DFT results

La<sub>2</sub>Co<sub>2</sub>NiPtAs<sub>4</sub> (C222, No. 21) | MACE-MPA-0 (machine-learned potential) (remark: doubtful: the cell and its end members may not have kept one structure) | energy of mixing from LaCoNiAs2 and LaCoPtAs2 in the I-4m2 structure -9.466 meV/atom